We ran r²SCAN on LiCaGaF6 [P-31c] and found that its electric field gradient (EFG) Vzz at fluorine nuclei is 8.23 ×10²¹ V/m² and its ηQ(F) is 0.36.
When Gd3Zn11 [Immm, no. 71] is calculated with r²SCAN, the spectral width of the hyperbolic regime is 0.00 eV and the mean ε2 over 800–2500 nm (interband only, no Drude term) is 45.
We ran r²SCAN on ScAu2Zn2 [I4/mmm, no. 139] and found that its shortest Zn–Zn bond length is 2.61 Å, its shortest Au–Zn bond length is 2.65 Å and its shortest Sc–Au bond length is 2.94 Å.
We ran r²SCAN on LaAlGe [P63/mmc, no. 194] and found that its imaginary part of the interband dielectric function at 3 eV is 12 and its imaginary part of the interband dielectric function at 5 eV is 7.8.
When NaLuGeO4 [Pnma, no. 62] is calculated with r²SCAN, the 5d orbital population per Lu atom (occupied states) is 1.1, the VBM-referenced center of mass of the occupied Lu 5d partial DOS is -2.46 eV, the 4f orbital population per Lu atom (occupied states) is 14, the VBM-referenced center of mass of the occupied Lu 4f partial DOS is -1.37 eV, the 4s orbital population per Ge atom (occupied states) is 0.5 and the VBM-referenced center of mass of the occupied Ge 4s partial DOS is -6.32 eV.
We ran r²SCAN on Sc3Nb [Pmm2, no. 25] and found that its shortest Sc–Nb bond length is 3.05 Å and its shortest Sc–Sc bond length is 3.10 Å.
When Sc6Rh2O [P21/c, no. 14] is calculated with r²SCAN, the electric field gradient (EFG) Vzz at rhodium nuclei is 14.8 ×10²¹ V/m², the ηQ(Rh) is 0.06, the electric field gradient (EFG) Vzz at oxygen nuclei is -1.07 ×10²¹ V/m², the ηQ(O) is 0.37, the O NQCC (absolute value) is 0.660 MHz and the highest-frequency O NQR line is 0.193 MHz.
When Ti3Ni2Pd2As4 [Pm] is calculated with r²SCAN, the theoretical band gap is 0.00 eV.